formula, space group, case, theory, result
monoclinic ordered Sn0.5Ge0.5Se2, No. 12, "2D form, N = 2 layers", PBE+D3(BJ), energy of cleavage 0.39 J/m²
(110)-oriented chalcopyrite InAgSe2 surface, No. 122, 6.6 Å thick film, DFT (PBE), average distance from each atom to its closest neighbor 2.585 Å; vertical distance between the film's topmost and bottommost nuclei 5.043 Å; minimum interatomic distance 2.539 Å
cubic indium antimonide InSb7, No. 229, -, DFT (PBE), average volume per atom 27.3 Å³ per atom
θ-CuGa2, P4/mmm, -, DFT (PBEsol), density of states within about 0.4 eV of the Fermi energy 0.250 states/eV per atom